## Pt6SiGe2 (P-6, #174)
LDA results
remark: doubtful: it includes the strain energy of another functional's geometry
energy of mixing from Pt2Si and Pt2Ge in the P-62m structure: 3.273 meV/atom